When Ge on Si's site next to interstitial Cu in α-quartz SiO2 [P3221] (charge +2, spin 1/2, about C1 symmetry) is calculated with HSE06, the summed spin population Σρ(Cu) is 0.78 electrons, the summed spin population Σρ(Ge) is 0.00 electrons, the summed spin population Σρ(O) is 0.22 electrons and the summed spin population Σρ(Si) is 0.00 electrons.

When the copper–tin complex (Cu_i–Sn_Hf) in monoclinic HfO2 [P2_1/c, no. 14] (charge state 0, total spin 1/2, approximate point group C1) is calculated with HSE06 (remark: this charge is never the stable one), the summed spin population Σρ(Cu) is 0.09 electrons, the summed spin population Σρ(Hf) is 0.06 electrons, the summed spin population Σρ(O) is 0.50 electrons and the summed spin population Σρ(Sn) is 0.35 electrons.

When a copper-for-hafnium substitution in hafnon (HfSiO4) (q = 0, S = 3/2, approximate Cs symmetry) is calculated with r2SCAN on HSE06 geometries (remark: a lower, rearranged state exists; the ground state is unsure), the summed spin population Σρ(Cu) is 1.03 electrons, the summed spin population Σρ(Hf) is -0.01 electrons, the summed spin population Σρ(O) is 1.99 electrons and the summed spin population Σρ(Si) is -0.01 electrons.

When Cu on Zn's site next to S on O's site in wurtzite ZnO [P63mc] (charge +1, spin 1, about Cs symmetry) is calculated with PBEsol on HSE06 geometries (remark: another electronic state than HSE06's), the summed spin population Σρ(Cu) is 0.70 electrons, the summed spin population Σρ(O) is 0.83 electrons, the summed spin population Σρ(S) is 0.31 electrons and the summed spin population Σρ(Zn) is 0.17 electrons.